{"formula": "Ba2RuOF6", "sg": "Cc, No. 9", "xc": "hybrid DFT (HSE06)", "calculated bandgap energy [eV]": 0.36}
{"formula": "CsLiBaBr4", "sg": "P21/m, No. 11", "xc": "r2SCAN+rVV10", "E above hull [meV atom⁻¹]": 24, "crystal binding energy relative to isolated atoms [eV per atom]": 3.67, "ρ [g/cm^3]": 4.11}
{"formula": "La2FeGeO6", "sg": "P-1", "xc": "r2SCAN+U", "cell volume per atom [Å³/atom]": 12.1}
{"formula": "V4AlGeC2", "sg": "P-6m2, No. 187", "xc": "DFT (r2SCAN)", "germanium 4p occupation number per atom": 2.9, "centroid of the occupied Ge 4p PDOS (EF = 0) [eV]": -4.11, "carbon 2p occupation number per atom": 3.3, "centroid of the occupied C 2p PDOS (EF = 0) [eV]": -4.68}
{"formula": "CuCr(PO4)2", "sg": "P21/m, No. 11", "xc": "r2SCAN+U", "cell volume per atom [Å³/atom]": 10.6}
{"formula": "KSrFeAmO6", "sg": "F-43m", "xc": "r2SCAN+U", "magnitude of ms(Fe) with SOC [Bohr magnetons]": 3.80, "magnitude of ms(Am) with SOC [Bohr magnetons]": 3.30, "net spin magnetisation including spin-orbit coupling [μB per formula unit]": 7.86}
{"formula": "BaY4S6", "sg": "Cmcm, No. 63", "xc": "DFT (r2SCAN)", "electronic DOS at the Fermi energy [per eV per atom]": 0.31}
{"formula": "CsMnICl6", "sg": "C2, No. 5", "xc": "r2SCAN+U+rVV10", "magnitude of ms(Mn) with SOC [Bohr magnetons]": 3.72, "magnitude of ms(I) with SOC [Bohr magnetons]": 0.28, "net spin magnetisation including spin-orbit coupling [μB per formula unit]": 3.05}